Calculated properties

Cu₇Sn in Fm3̄m by DFT (PBEsol) → energy of formation 0.03 eV/atom
Ba₂CoFeMn₂P₄ in C222 by rev-vdW-DF2 (remark: doubtful: it includes the strain energy of another functional's geometry) → energy of formation -0.87 eV/atom